- hexagonal Hf₄GaSnN₂ (space group No. 187), Nb on the Hf site (Nb_Hf) (site 2 of 2), 1 of 16 replaced: optPBE-vdW substitution energy 0.9 eV